optB86b-vdW on r²SCAN geometries run on platinum dialuminide (PtAl2) in Fm-3m, #225, tantalum substitutional on aluminum (remark: not checked against measurements) finished: solution energy (against bulk Ta and bulk Al) = 1.52 eV
DFT (r2SCAN) run on AlTi2C in P6_3/mmc, #194, one He atom captured by the C monovacancy, He coordinated by 3 Ti, vacancy formation energy included, He referenced to He gas and removed C to elemental C (remark: not checked against measurements) finished: solution energy (without zero-point energy) = 5.67 eV, solution energy (with zero-point energy) = 5.76 eV
PBEsol on r²SCAN geometries run on interstitial W in amorphous GeS2, charge state +4, EF at midgap, averaged over the lowest-energy site of each cell (remark: not checked against measurements; a learned potential made the glass; the guest binds to a flaw of the glass in some cells) finished: solution energy (against bulk W) = 3.49 eV, solution energy (against a free W atom) = -5.66 eV
PBE0-D3(BJ) on r²SCAN+rVV10 geometries run on vitreous HfAl2O5, one Kr atom, min.-energy site, 1 cell, d(center–nearest atom) = 0.72 Å in pristine glass, min. contact d(Kr···O) = 2.63 Å (remark: not checked against measurements; a learned potential made the glass; bonds of the glass change; counted from a lower form of the glass) finished: solution energy (from the free gas, negative if bound) = 2.56 eV
RPBE on r²SCAN geometries run on divanadium nitride (V2N) in P-31m, #162, interstitial molybdenum atom (remark: not checked against measurements) finished: solution energy (against bulk Mo) = 6.12 eV
optB86b-vdW on r²SCAN geometries run on Ti2CN in I4_1/amd, #141, antimony substitutional on carbon, alloy with ordered site occupancies (remark: not checked against measurements) finished: solution energy (against bulk Sb and diamond) = 8.16 eV
DFT (r2SCAN) run on interstitial V in amorphous Ta39Al14N47, atom relaxed after insertion at the largest voids, unweighted mean over sites (remark: not checked against measurements; a learned potential made the glass) finished: solution energy (against bulk V) = 0.89 eV
PBE0-D3(BJ) on r²SCAN+rVV10 geometries run on vitreous GeO2, one N2 molecule, min.-energy site, 1 cell, d(center–nearest atom) = 3.41 Å in pristine glass, min. contact d(N···O) = 3.13 Å (remark: not checked against measurements; a learned potential made the glass) finished: solution energy (from the free gas, negative if bound) = -0.28 eV
DFT (r2SCAN) run on molybdenum monocarbide (MoC) in P-6m2, #187, tantalum substitutional on molybdenum, element-rich limits at μi = μi(pure element) or where a vacancy formation energy reaches zero, other compounds neglected (remark: not checked against measurements) finished: solution energy (Mo-rich, Ta from bulk Ta) = -0.27 eV, solution energy (C-rich, Ta from bulk Ta) = -0.70 eV
DFT (r2SCAN) run on nickel disilicide (NiSi2) in Fm-3m, #225, interstitial copper atom (remark: not checked against measurements) finished: solution energy (against bulk Cu) = 2.44 eV
r²SCAN+rVV10 on rescaled r²SCAN geometries run on HfB2 in P6/mmm, interstitial O, most stable site, O next to 1 B, O taken from O2 gas (remark: not checked against measurements) finished: solution energy (without zero-point energy) = 1.77 eV, solution energy (with zero-point energy from r2SCAN) = 1.85 eV
DD-PBE0 on r²SCAN geometries run on an extra Mn atom in amorphous HfSiO4, charge +1, Fermi level at mid-gap, mean over cells' lowest sites (remark: not checked against measurements; a learned potential made the glass; charge or spin leaves the guest in some cells) finished: solution energy (against a free Mn atom) = -2.68 eV
r²SCAN+rVV10 on rescaled r²SCAN geometries run on Ta2C in P-3m1, Cl trapped at a vacancy of Ta, Cl next to 3 Ta and 3 C, including the vacancy's formation, Cl taken from HCl with release of H2, removed Ta referred to the pure element (remark: not checked against measurements) finished: solution energy (without zero-point energy) = 4.97 eV, solution energy (with zero-point energy from r2SCAN) = 4.98 eV
PBEsol on r²SCAN geometries run on extra Ag atom in organosilicate glass (SiCOH) with one methyl group to each Si, q = 0, ensemble mean over amorphous models, lowest-energy site in each (remark: not checked against measurements; the glass is a bond-switching model) finished: solution energy (against bulk Ag) = 2.85 eV, solution energy (against a free Ag atom) = -0.24 eV
PBEsol on r²SCAN geometries run on hafnium carbide (HfC) in Fm-3m, #225, manganese substitutional on carbon (remark: not checked against measurements) finished: solution energy (against bulk Mn and diamond) = 6.45 eV
RPBE on r²SCAN geometries run on vanadium aluminum carbide (V2AlC) in P6_3/mmc, #194, interstitial chromium atom (remark: not checked against measurements) finished: solution energy (against bulk Cr) = 3.84 eV
DFT (r2SCAN) run on trinickel silicide (Ni3Si) in Pm-3m, #221, gold substitutional on nickel (remark: not checked against measurements) finished: solution energy (against bulk Au and bulk Ni) = 1.52 eV
r²SCAN+rVV10 run on vitreous MgAl2O4, one H2O molecule, min.-energy site, 1 cell, d(center–nearest atom) = 1.85 Å in pristine glass, min. contact d(H···O) = 1.48 Å (remark: not checked against measurements; a learned potential made the glass; bonds of the glass change; for the intact gas, which may also react with the glass) finished: solution energy (from the free gas, negative if bound) = -0.29 eV, zero-point correction to the solution energy = 0.14 eV
PBEsol on r²SCAN geometries run on Al3Ru2 in I4/mmm, #139, lanthanum substitutional on aluminum, most favorable crystallographically distinct site (remark: not checked against measurements) finished: solution energy (against bulk La and bulk Al) = 3.00 eV
RPBE on r²SCAN geometries run on tantalum nitride (TaN) in P-62m, #189, cadmium substitutional on nitrogen, element-rich limits at μi = μi(pure element) or where a vacancy formation energy reaches zero, other compounds neglected (remark: not checked against measurements; may not be converged with the cell's size) finished: solution energy (Ta-rich, Cd from bulk Cd) = 8.85 eV, solution energy (N-rich, Cd from bulk Cd) = 10.82 eV
r²SCAN+rVV10 run on vitreous MgSiO3, one Ne atom, min.-energy site, 1 cell, d(center–nearest atom) = 2.51 Å in pristine glass, min. contact d(Ne···O) = 2.68 Å (remark: not checked against measurements; a learned potential made the glass) finished: solution energy (from the free gas, negative if bound) = -0.04 eV, zero-point correction to the solution energy = 0.02 eV
RPBE on r²SCAN geometries run on NbSi2 in P6222, In on Nb's site (remark: not checked against measurements) finished: solution energy (against bulk In and bulk Nb) = 4.66 eV
optB86b-vdW on r²SCAN geometries run on NbAl3 in I4/mmm, Os on Nb's site, rich limits set by the pure elements or spontaneous vacancies, ignoring other compounds (remark: not checked against measurements) finished: solution energy (Nb-rich, Os from bulk Os) = 1.34 eV, solution energy (Al-rich, Os from bulk Os) = -0.34 eV
DFT (r2SCAN) run on tungsten carbide (WC) in P-6m2, #187, interstitial vanadium atom (remark: not checked against measurements) finished: solution energy (against bulk V) = 8.46 eV
r²SCAN+rVV10 on rescaled r²SCAN geometries run on diniobium nitride (Nb2N) in P-31m, #162, one F atom captured by the Nb monovacancy, F coordinated by 3 Nb and 3 N, vacancy formation energy included, F referenced to F2 gas and removed Nb to elemental Nb (remark: not checked against measurements) finished: solution energy (without zero-point energy) = -0.25 eV, solution energy (with zero-point energy from r2SCAN) = -0.22 eV
optB86b-vdW on r²SCAN geometries run on titanium disilicide (TiSi2) in Fddd, #70, cadmium substitutional on silicon, element-rich limits at μi = μi(pure element) or where a vacancy formation energy reaches zero, other compounds neglected (remark: not checked against measurements) finished: solution energy (Ti-rich, Cd from bulk Cd) = 1.37 eV, solution energy (Si-rich, Cd from bulk Cd) = 2.20 eV
RPBE on rescaled r²SCAN geometries run on tungsten (W) in Pm-3n, #223, interstitial chlorine atom, preferred site, Cl with 5 W nearest neighbors, HCl as Cl source and H2 as by-product (remark: not checked against measurements) finished: solution energy (without zero-point energy) = 7.33 eV, solution energy (with zero-point energy from r2SCAN) = 7.37 eV
RPBE on r²SCAN geometries run on Al3Ni2 in P-3m1, #164, indium substitutional on nickel (remark: not checked against measurements) finished: solution energy (against bulk In and bulk Ni) = 2.89 eV
optB86b-vdW on r²SCAN geometries run on ruthenium monosilicide (RuSi) in Pm-3m, #221, interstitial aluminum atom (remark: not checked against measurements; it pushes an atom of Si off its site) finished: solution energy (against bulk Al) = 5.37 eV
DD-PBE0 on r²SCAN geometries run on an extra Co atom in amorphous SrTiO3, charge +3, Fermi level at mid-gap, mean over cells' lowest sites (remark: not checked against measurements; a learned potential made the glass) finished: solution energy (against a free Co atom) = -3.23 eV
RPBE on r²SCAN geometries run on Ti2AlN in P63/mmc, Os on Ti's site (remark: not checked against measurements) finished: solution energy (against bulk Os and bulk Ti) = 2.68 eV
RPBE on r²SCAN geometries run on RhSi in Pnma, Cu on Rh's site (remark: not checked against measurements) finished: solution energy (against bulk Cu and bulk Rh) = 1.55 eV